DFT results

compound	symmetry	functional	remark	E_form [eV/atom]
trigonal CaLaIrCu	P3m1	r²SCAN+SOC	-	-0.41
trigonal ordered Sn0.125Ge0.875	P3m1	PET-MAD-S 1.6 (machine-learned potential)	-	0.04
tetragonal Mg4VO5	I4/m	WC	not the ground state; doubtful: it includes the strain energy of another functional's geometry	-2.53
tetragonal InGaAl2Sb4	P-4m2	LAK	-	-0.27
tetragonal CaMgYZn	P4mm	PET-OMat-S (machine-learned potential)	doubtful: it relaxed to a cell whose proportions differ from the given one's by over 8%	-0.20
tetragonal Ru3ZnSiGe	I4/mmm	PBEsol	-	-0.35
Lu2SSe2	Immm	MS2	doubtful: it includes the strain energy of another functional's geometry	-1.94
monoclinic SrAs2	P21/m	r2SCAN	-	-0.91
orthorhombic Zn3TeS2	I212121	PBEsol	-	-0.48
tetragonal Cs2SeI4	I4/mmm	LDA	-	-1.20
monoclinic AgAl2S3I	Cm	HSE06	doubtful: it includes the strain energy of another functional's geometry	-0.95
KAuSi2	P4/mmm	optPBE-vdW	-	0.36